DFT results

Compound  System  Method  Remark  Result
non-crystalline Ga-Zn oxide of metal composition Ga:Zn = 1:1  Ga atom (bonded to 4 O; 2.97 Å from the defect) at an O vacancy holding one H (charge +1; as H on metal; the missing O was bonded to 2 Ga and 2 Zn; nearest metals Zn at 1.8 Å, Zn at 2.0 Å, Ga at 2.5 Å, Zn at 3.0 Å and Ga at 3.0 Å)  r²SCAN  such values missed their lab check; a learned potential made the glass  ⁷¹Ga NMR quadrupolar coupling parameter C_Q 28.3 MHz; electric field gradient asymmetry parameter 0.57
a-InGaZnO (In:Ga:Zn = 2:3:1)  Ga atom (bonded to 4 O; to 5 O without the defect; 1.90 Å from the defect) at an O vacancy (charge +2; the missing O was bonded to 1 In, 2 Ga and 1 Zn; nearest metals Ga at 1.9 Å, Ga at 2.2 Å, Zn at 2.3 Å, In at 2.7 Å and Ga at 3.0 Å)  r²SCAN  such values missed their lab check; a learned potential made the glass  ⁷¹Ga NMR quadrupolar coupling parameter C_Q -21.5 MHz; electric field gradient asymmetry parameter 0.71
a-InGaZnO (In:Ga:Zn = 1:2:1)  Ga atom (bonded to 4 O; 3.31 Å from the defect) at interstitial H (charge -1; as H on metal; nearest metals Ga at 1.5 Å, Ga at 2.7 Å, In at 2.8 Å, Ga at 3.0 Å and Ga at 3.0 Å)  HSE06 on r²SCAN geometries  such values missed their lab check; a learned potential made the glass; usually not the lowest form at this charge; includes a lasting rearrangement of the glass  ⁷¹Ga NMR quadrupolar coupling parameter C_Q 19.0 MHz
a-InGaZnO (In:Ga:Zn = 1:3:2)  Ga atom (bonded to 4 O; 2.50 Å from the defect) at interstitial H (charge +1; as a hydroxyl; nearest metals Ga at 2.4 Å, Ga at 2.5 Å, Ga at 2.5 Å, Ga at 2.7 Å and In at 3.2 Å)  LAK on r²SCAN geometries  such values missed their lab check; a learned potential made the glass  ⁷¹Ga NMR quadrupolar coupling parameter C_Q -27.9 MHz